Computed values

Crystal  Symmetry  Case  Functional  Remark  Result
Fe₂Ir  C2/m, no. 12  -  SevenNet-0 (machine-learned potential)  doubtful: it relaxed to a cell whose proportions differ from the given one's by over 8%  volume per atom 12 Å3/atom
Ge₃Nb₃Ti₂  P6₃/mcm, no. 193  Ti-site Mo, 1 in every 8 substituted  rMS-RPBEl  doubtful: it includes the strain energy of another functional's geometry  substitution energy 0.6 eV
BCrMo  P4/nbm, no. 125  -  HSE06  doubtful: it includes the strain energy of another functional's geometry  ΔE_f 0.0 eV per atom
Ga₄Ir₂Sr₃  C2/m, no. 12  -  r²SCAN  -  unit-cell parameter a 11.53 Å; length of lattice vector b 4.442 Å; cell parameter along the c axis 8.671 Å
NTaW  P4/nmm, no. 129  -  PBEsol  -  bulk modulus 344 GPa
LiNbO3-type zinc metatitanate  R3c, no. 161  Zn-site Zr, 1 in every 8 substituted  r²SCAN  -  unit-cell parameter a 5.131 Å; cell parameter along the c axis 13.77 Å; ⟨d⟩ from the doped site to its 6 NNs 2.113 Å; ΔV/V (per-atom volumes) 1.628 %
Ca₂O₅W  C2, no. 5  -  r²SCAN  doubtful  directionally averaged hole effective mass (harmonic mean) 2.442 m_e
MoPt₂ (1 0 0)  Immm, no. 71  8.2 Å thick  HSE06  -  calculated E_g 0.0 eV
AgBa₂In₃Sn₄  C222, no. 21  -  HSE06  -  near-Fermi-level density of states (DOS, window half-width ≈ 0.4 eV) 0.297 states/eV per atom
NY₃Zn (1 0 0)  Cmcm, no. 63  5.3 Å thick  r²SCAN  -  average distance from each atom to its closest neighbor 2.419 Å; z_max − z_min of the slab's atomic positions 3.937 Å; smallest interatomic separation 2.253 Å
Co₆HfSi₆TiZr  Fmm2, no. 42  -  PBEsol  -  ΔE_f -0.8 eV per atom
AsGa₃In₄P₆  R3m, no. 160  P-site Ge (site 1 of 6), 1 in every 18 substituted  HSE06  -  calculated gap between the highest occupied and lowest unoccupied levels 0.000 eV